Calculated properties

F_O in amorphous In-Ga-Zn-O (In:Ga:Zn = 1:2:1), averaged across sites; DD-PBE0 (remark: a learned potential made the glass; not checked against measurements; the sites that gave a value needn't be typical); reaction energy of filling the O vacancy (negative if favourable) (from ½F2, charge 0 when empty and +1 when filled, Fermi level at the conduction band minimum) -3.95 eV; reaction energy of filling the O vacancy (negative if favourable) (from ½F2, charge +2 when empty and +1 when filled, Fermi level at the conduction band minimum) -5.17 eV
N_O in a-InGaZnO4 (cooling rate 3 K/ps), O site, originally CN = 3 with r(O–In) = 2.06, 2.09, 2.10 Å; HISS (remark: a learned potential made the glass; not checked against measurements, and a related check on crystals missed; one site in one model); reaction energy of filling the O vacancy (negative if favourable) (from ½N2, charge 0 when empty and -1 when filled, Fermi level at the conduction band minimum) 0.32 eV; reaction energy of filling the O vacancy (negative if favourable) (from ½N2, charge +2 when empty and -1 when filled, Fermi level at the conduction band minimum) -1.21 eV
nitrogen-on-oxygen substitutional defect in Ga2O3 (amorphous), O site, originally CN = 3 with r(O–Ga) = 1.83, 1.91, 1.92 Å; r²SCAN (remark: a learned potential made the glass; not checked against measurements, and a related check on crystals missed; one site in one model); reaction energy of filling the O vacancy (negative if favourable) (from ½N2, charge 0 when empty and -1 when filled, Fermi level at the conduction band minimum) -1.00 eV; reaction energy of filling the O vacancy (negative if favourable) (from ½N2, charge +2 when empty and -1 when filled, Fermi level at the conduction band minimum) -1.80 eV
O-site Cl in amorphous Ga-Zn mixed oxide ([Ga]:[Zn] = 1:1), O site originally coordinated by two Ga at 1.84 and 1.86 Å and one Zn at 1.94 Å; HSE06 (remark: a learned potential made the glass; not checked against measurements; one site in one model); reaction energy of filling the O vacancy (negative if favourable) (from ½Cl2, charge 0 when empty and +1 when filled, Fermi level at the conduction band minimum) -0.85 eV; reaction energy of filling the O vacancy (negative if favourable) (from ½Cl2, charge +2 when empty and +1 when filled, Fermi level at the conduction band minimum) -2.01 eV
O-site F in amorphous Ga-Zn mixed oxide ([Ga]:[Zn] = 1:2), oxygen position formerly bound to one gallium (1.87 Å) and three zinc atoms (1.99, 2.20, 2.21 Å); DD-PBE0 (remark: a learned potential made the glass; not checked against measurements; one site in one model); reaction energy of filling the O vacancy (negative if favourable) (from ½F2, charge 0 when empty and +1 when filled, Fermi level at the conduction band minimum) -3.37 eV; reaction energy of filling the O vacancy (negative if favourable) (from ½F2, charge +2 when empty and +1 when filled, Fermi level at the conduction band minimum) -5.65 eV
N_O in amorphous In-Ga-Zn-O (In:Ga:Zn = 1:4:1), original O-site coordination: Ga, Zn and In at 1.82, 1.96 and 2.08 Å, respectively; DD-PBE0 (remark: a learned potential made the glass; not checked against measurements, and a related check on crystals missed; one site in one model); reaction energy of filling the O vacancy (negative if favourable) (from ½N2, charge 0 when empty and -1 when filled, Fermi level at the conduction band minimum) 0.16 eV; reaction energy of filling the O vacancy (negative if favourable) (from ½N2, charge +2 when empty and -1 when filled, Fermi level at the conduction band minimum) -2.48 eV
O-site Cl in amorphous In-Ga mixed oxide ([In]:[Ga] = 1:5), O site, originally CN = 3 with r(O–Ga) = 1.87, 1.91, 1.92 Å; HSE06 (relaxed in HSE06) (remark: a learned potential made the glass; not checked against measurements; one site in one model); reaction energy of filling the O vacancy (negative if favourable) (from ½Cl2, charge 0 when empty and +1 when filled, Fermi level at the conduction band minimum) -1.43 eV; reaction energy of filling the O vacancy (negative if favourable) (from ½Cl2, charge +2 when empty and +1 when filled, Fermi level at the conduction band minimum) -1.17 eV
F on O's site in amorphous In-Ga-Zn oxide (In:Ga:Zn = 10:1:1), at an O site originally bonded to In at 2.15 Å, In at 2.15 Å, In at 2.21 Å, In at 2.21 Å; HISS (remark: a learned potential made the glass; not checked against measurements; one site in one model); reaction energy of filling the O vacancy (negative if favourable) (from ½F2, charge 0 when empty and +1 when filled, Fermi level at the conduction band minimum) -4.59 eV; reaction energy of filling the O vacancy (negative if favourable) (from ½F2, charge +2 when empty and +1 when filled, Fermi level at the conduction band minimum) -5.58 eV